DFT results

Calculations on Mg on Zr's site next to Y on Zr's site in monoclinic ZrO2 in P21/c (charge 0, spin 1/2, about C1 symmetry, nucleus: Mg with 6 O at 1.98 to 2.30 Å, part of the defect, 2.3 Å from the atom with the most spin) with PBEsol on HSE06 geometries yield a ²⁵Mg quadrupolar coupling constant CQ of 4.14 MHz and an atomic spin population (Voronoi partitioning) of 0.003 electrons.

With DD-r2SCAN, we obtain for the point defect C_O in HfZrO4 in Pc, No. 7 (on the O site with 2 Hf + 2 Zr neighbours at a mean 2.19 Å, net spin 0 μB at charge +2 and 1 μB at charge +1, in a metastable form at charge +1) (remark: it has rearranged away from the named sites; one charge is never the lowest (negative U); the host also self-traps holes; such values missed their lab check) a PL FWHM (0 K, hole capture, initial charge +1) of 0.50 eV.

Calculations on a polar Pca2_1 Hf0.5Zr0.5O2(001) slab between the (110) faces of two molybdenum electrodes shorted together (8 cation planes thick, ordered alloy, bcc Mo strained to fit the film, abrupt single-domain model, polarization counted from cubic fluorite, with Sc in place of all the outermost cations and 1/2 O removed for each outermost cation at its top interface, polarized away from the top interface, planes counted from the interface that the polarization points away from) with r2SCAN+rVV10 (remark: not checked against measurements) yield an out-of-plane polar displacement of cations relative to anions in cation layer 2 of 0.24 Å, an out-of-plane polar displacement of cations relative to anions in cation layer 3 of 0.24 Å, an out-of-plane polar displacement of cations relative to anions in cation layer 4 of 0.24 Å, an out-of-plane polar displacement of cations relative to anions in cation layer 5 of 0.24 Å, an out-of-plane polar displacement of cations relative to anions in cation layer 6 of 0.25 Å and an out-of-plane polar displacement of cations relative to anions in cation layer 7 of 0.24 Å.

Calculations on the gas-phase protolysis Nb(N(CH3)2)5 + HCl → Nb(N(CH3)2)4Cl + HN(CH3)2 with ωB97X-D3(BJ) yield a Nb–N bond distance (reacting bond, first reactant) of 2.03 Å, a BO_Mayer(Nb–N) of the reacting bond in reactant 1 of 0.93, a q_Hirshfeld(Nb) in the first reactant of 0.85 e, a second reactant's reacting H–Cl bond length of 1.28 Å and a Mayer bond order of the reacting H-Cl bond in the second reactant of 0.99.

Calculations on a shorted capacitor of tetragonal (P4mm) KNbO3 (001) between SrO-ended SrMoO3(001) electrodes (17 cation planes thick, ending in NbO2, cubic perovskite SrMoO3 strained to fit the film, started as one domain, polarity named as it started, planes counted from the interface that the polarization points away from) with r2SCAN+rVV10 (remark: not checked against measurements; the film split into two opposed domains, so its polarization and field are only means) yield an out-of-plane polar displacement of cations relative to anions in cation layer 1 of 0.20 Å, an out-of-plane polar displacement of cations relative to anions in cation layer 2 of 0.12 Å, an out-of-plane polar displacement of cations relative to anions in cation layer 3 of 0.15 Å, an out-of-plane polar displacement of cations relative to anions in cation layer 4 of 0.09 Å, an out-of-plane polar displacement of cations relative to anions in cation layer 5 of 0.13 Å and an out-of-plane polar displacement of cations relative to anions in cation layer 6 of 0.08 Å.

With rev-vdW-DF2//r2SCAN+rVV10, we obtain for ZrCp(NMe2)3 adsorbed on bare monoclinic HfO2(001) (coverage 0.95 per nm², intact) (remark: not checked against measurements; partly dissociated, with a bond stretched by over 18%; the surface is metastable, as it has a lower form; a bond of the surface opens) an Ead (negative values indicate attraction to the surface) of -3.45 eV.

With DFT (r2SCAN), we obtain for the point defect Al_As in zinc-blende AlAs (net spin 3 μB at charge +1 and 2 μB at charge 0) a mass-weighted lattice relaxation ΔQ between the +1 and 0 charge states of 2.63 amu^½ Å and a maximum displacement of any atom between the q = +1 and q = 0 geometries of 0.15 Å.

With rev-vdW-DF2, we obtain for an ordered monolayer of the phosphonic acid C11H26NO3P (R-PO(OH)2 → RPO3H* + ½ H2, R = 11-aminoundecyl) on pristine (111) facet of Rh (4.02 molecules per nm², 1 per cell) (remark: this kind of calculation missed its lab check; such tilts were far too large) an inclination of the molecular tails to the surface normal of 48 deg.